Simulation summary

## baddeleyite-type hafnium dioxide, F at the O position (FO), charge 0, spin 1/2, on the O site with 3 Hf at a mean 2.08 Å, about C1 symmetry, nucleus: Hf with 6 O at 2.07 to 2.27 Å and 1 F at 2.21 Å, with the most spin
HSE06 results
remark: hardly checked against measurements for such a metal; the orbital term is left out, and may be large; the isotropic part lacks core polarization
¹⁷⁷Hf isotropic hyperfine parameter a_iso: -12.3 MHz
b(¹⁷⁷Hf) in A∥ = a + 2b: 7.26 MHz

## ordered Hf₀.₅Zr₀.₅O₂ (#7), Zr vacancy (VZr), polar orthorhombic phase, Hf and Zr in alternate (001) planes, charge -1, spin 1/2, about C1 symmetry, nucleus: Hf with 7 O at 2.02 to 2.39 Å, 2.39 Å from the atom with the most spin
HSE06 results
remark: the state is in doubt; the isotropic part lacks core polarization
¹⁷⁷Hf isotropic hyperfine parameter a_iso: -3.18 MHz
b(¹⁷⁷Hf) in A∥ = a + 2b: 1.13 MHz

## hafnon (hafnium orthosilicate), oxygen divacancy (VO–VO), charge +1, spin 1/2, about C2v symmetry, nucleus: Hf with 7 O at 2.03 to 2.25 Å, 3.67 Å from the atom with the most spin, mean of 2 alike
r2SCAN on HSE06 geometries results
remark: hardly checked against measurements for such a metal; the orbital term is left out, and may be large; the isotropic part lacks core polarization
¹⁷⁷Hf isotropic hyperfine parameter a_iso: 37.4 MHz
b(¹⁷⁷Hf) in A∥ = a + 2b: 4.98 MHz